Computed values

Calculations on RbKNaTaSe4 in I-4 with r²SCAN yield a formation energy of -1.26 eV/atom.